Computed values

Within r2SCAN+rVV10, monoclinic C$_4$H$_4$N$_2$ (P2$_1$/c) is found to have a band gap pressure coefficient of -119 meV/GPa, a calculated band-gap deformation potential dE_g/d ln V of 1.38 eV, a calculated rate of change of the minimum vertical gap with the natural logarithm of volume of 0.67 eV and a bulk modulus B of 11.5 GPa.
Within r2SCAN+U, orthorhombic SnVF$_5$ (Immm) is found to have a band gap pressure coefficient of -5.0 meV/GPa, a calculated band-gap deformation potential dE_g/d ln V of 0.36 eV, a calculated rate of change of the minimum vertical gap with the natural logarithm of volume of 0.06 eV, a logarithmic derivative of the magnetic moment with respect to volume of 0.05 and a bulk modulus B of 71.7 GPa.
tetragonal MgCdS$_2$ (P$\bar{4}$m2) was studied in r²SCAN, where its band gap pressure coefficient equals 51.9 meV/GPa, its calculated band-gap deformation potential dE_g/d ln V equals -3.12 eV, its calculated rate of change of the minimum vertical gap with the natural logarithm of volume equals -3.12 eV and its bulk modulus B equals 60.0 GPa.
Within r2SCAN+rVV10, trigonal Cs$_2$SnO$_{12}$H$_6$ (P$\bar{3}$) is found to have a band gap pressure coefficient of 19.8 meV/GPa, a calculated band-gap deformation potential dE_g/d ln V of -0.56 eV, a calculated rate of change of the minimum vertical gap with the natural logarithm of volume of -0.69 eV and a bulk modulus B of 28.4 GPa.
Within r²SCAN, rhombohedral Ba$_3$MgIrO$_6$ (R$\bar{3}$c) is found to have a band gap pressure coefficient of -9.4 meV/GPa, a calculated band-gap deformation potential dE_g/d ln V of 1.02 eV, a calculated rate of change of the minimum vertical gap with the natural logarithm of volume of 0.53 eV, a logarithmic derivative of the magnetic moment with respect to volume of 0.09 and a bulk modulus B of 108 GPa.
orthorhombic BaSr$_2$SnSe$_4$ (Imma) was studied in r2SCAN+rVV10, where its band gap pressure coefficient equals -1.9 meV/GPa, its calculated band-gap deformation potential dE_g/d ln V equals 0.09 eV, its calculated rate of change of the minimum vertical gap with the natural logarithm of volume equals 0.09 eV and its bulk modulus B equals 46.7 GPa.
Within r2SCAN+rVV10, monoclinic LiGaI$_3$ (P2$_1$/m) is found to have a band gap pressure coefficient of -29.5 meV/GPa, a calculated band-gap deformation potential dE_g/d ln V of 0.45 eV, a calculated rate of change of the minimum vertical gap with the natural logarithm of volume of 0.80 eV and a bulk modulus B of 15.3 GPa.
orthorhombic C$_4$H$_{12}$AlF$_5$N$_{10}$ (Fdd2) was studied in r2SCAN+rVV10, where its band gap pressure coefficient equals -26.8 meV/GPa, its calculated band-gap deformation potential dE_g/d ln V equals 0.93 eV, its calculated rate of change of the minimum vertical gap with the natural logarithm of volume equals -0.36 eV and its bulk modulus B equals 34.7 GPa.
La6MgGe2S14 (P3) was studied in r²SCAN, where its band gap pressure coefficient equals -23.1 meV/GPa, its calculated band-gap deformation potential dE_g/d ln V equals 1.48 eV, its calculated rate of change of the minimum vertical gap with the natural logarithm of volume equals 0.58 eV and its bulk modulus B equals 64.1 GPa.
spinel CoRh$_2$S$_4$ was studied in r²SCAN, where its band gap pressure coefficient equals -28.3 meV/GPa, its calculated band-gap deformation potential dE_g/d ln V equals 2.99 eV, its calculated rate of change of the minimum vertical gap with the natural logarithm of volume equals 3.18 eV, its logarithmic derivative of the magnetic moment with respect to volume equals 1.02 and its bulk modulus B equals 106 GPa.
Within r2SCAN+U+rVV10, monoclinic TiCl$_3$ (C2/c) is found to have a band gap pressure coefficient of -85.9 meV/GPa, a calculated band-gap deformation potential dE_g/d ln V of 1.46 eV, a calculated rate of change of the minimum vertical gap with the natural logarithm of volume of 0.79 eV, a logarithmic derivative of the magnetic moment with respect to volume of 0.08 and a bulk modulus B of 17.0 GPa.
tetragonal SrGeAs$_2$ (I$\bar{4}$2d) was studied in r2SCAN+rVV10, where its band gap pressure coefficient equals -70.2 meV/GPa, its calculated band-gap deformation potential dE_g/d ln V equals 2.88 eV, its calculated rate of change of the minimum vertical gap with the natural logarithm of volume equals 0.00 eV and its bulk modulus B equals 41.0 GPa.
orthorhombic KAlH$_2$ (Cmcm) was studied in r²SCAN, where its band gap pressure coefficient equals -45.1 meV/GPa, its calculated band-gap deformation potential dE_g/d ln V equals 0.85 eV, its calculated rate of change of the minimum vertical gap with the natural logarithm of volume equals 0.85 eV and its bulk modulus B equals 18.9 GPa.
Mg2ScMoO6 (P1) was studied in r2SCAN+U, where its band gap pressure coefficient equals -4.5 meV/GPa, its calculated band-gap deformation potential dE_g/d ln V equals 0.76 eV, its calculated rate of change of the minimum vertical gap with the natural logarithm of volume equals 0.45 eV, its logarithmic derivative of the magnetic moment with respect to volume equals 0.26 and its bulk modulus B equals 169 GPa.
Within r2SCAN+U, triclinic V$_2$(PO$_4$)$_3$ (P$\bar{1}$) is found to have a band gap pressure coefficient of 17.4 meV/GPa, a calculated band-gap deformation potential dE_g/d ln V of -1.06 eV, a calculated rate of change of the minimum vertical gap with the natural logarithm of volume of -0.50 eV, a logarithmic derivative of the magnetic moment with respect to volume of 0.48 and a bulk modulus B of 61.0 GPa.
triclinic C$_{18}$H$_{12}$F$_4$I$_2$N$_2$ (P$\bar{1}$) was studied in r2SCAN+rVV10, where its band gap pressure coefficient equals -103 meV/GPa, its calculated band-gap deformation potential dE_g/d ln V equals 1.13 eV, its calculated rate of change of the minimum vertical gap with the natural logarithm of volume equals 0.98 eV and its bulk modulus B equals 11.0 GPa.